Computed values

r2SCAN+rVV10 predicts that a surface Al atom (bonded to 3 O, and to N of the adsorbate; 0.4 Å above the adsorbate-free surface's top heavy atom) beside reacted SiH3(NiPr2) (split into C6H16NSi (on Al and O) and H (on Al)) on Al₂O₃(0001) (α phase, clean surface) (surface coverage 0.73 nm⁻²) (remark: other products may be lower) has a smallest bond length d(Al–O) of 1.69 Å, a maximum bond distance r_max(Al–O) of 1.85 Å and an Al(surface)-N(adsorbate) bond distance of 1.99 Å.